DFT results

At the N12-SX level, La4N2Te3 [C2/c] (on the lattice of La4N2Se3) shows a computed minimum direct band gap of 1.646 eV.

At the TPSSh level, La4S2TeSeH4 [C2/m, #12] (+0.8% (001) biaxial strain) shows a computed minimum direct band gap of 2.693 eV.

According to WC, BaTa2F6 [P-31m, #162] has a computed minimum direct band gap of 0.482 eV.

According to HSE06, AlB3N4 [P-43m, #215] has a computed minimum direct band gap of 5.039 eV.

At the HLE17 level, SrClBr [R-3m, #166] (+0.5% (11-20) biaxial strain) shows a computed minimum direct band gap of 6.245 eV.

According to HSE06, Cs4AuCuAs2 [C2/m, #12] (ε_[100] = -1.5%, uniaxial) has a computed minimum direct band gap of 1.785 eV.

At the HSE06 level, SrZrN2 [R-3m, #166] (+1.2% (0001) biaxial strain) shows a computed minimum direct band gap of 1.724 eV, an E_strain of 4.793 meV per atom and an average in-plane normal stress (+ tensile, − compressive) of 4.528 GPa.

According to B3PW91, cubic thallium hexafluorosilicate has a computed minimum direct band gap of 6.601 eV.